Calculations on MgCr2O4 (Cmcm) with LAK yield an isotropic shear modulus of 99.3 GPa, an isotropic Young's modulus of 255 GPa, an isotropic Poisson's ratio of 0.285, an elastic constant C11 of 394 GPa, an elastic constant C12 of 104 GPa and an elastic constant C13 of 66.9 GPa.